Calculated properties

compound & space group & functional & heat of formation [eV/atom] \\
\hline
FrCsAgGaCl$_{6}$ & No. 216 & r²SCAN & -1.61 \\
Sc$_{2}$PbSb & No. 166 & r2SCAN+rVV10 & -0.77 \\